Cs4TeSeS4 (Cm, No. 8) by vdW-DF-cx → V/N 33.9 Å^3/atom
Sc2GeTe4 (C2/m) by PBEsol → unit cell dimension a 15.30 Å, unit-cell parameter b 4.095 Å, length of lattice vector c 7.122 Å, theoretical density 5.578 g/cm^3, average nearest-neighbor distance ⟨d$_{NN}$⟩ 2.887 Å, lattice angle β of the conventional cell 116.1 deg
Zn$_2$Cd$_2$MgS$_5$ (Imm2) by r²SCAN → hole effective mass m$_h$* harmonically averaged over directions 0.543 m_e
AlGa$_2$PTe$_3$ (Cm) by vdW-DF3-opt1 → enthalpy of formation -0.34 eV/atom